Computed values

r²SCAN+D3(BJ) gives MoSeTe (#187) ((0001) biaxial strain, ε = -1.5%) (remark: without LO-TO splitting) a highest-frequency Γ mode without LO–TO splitting of 348 cm^-1.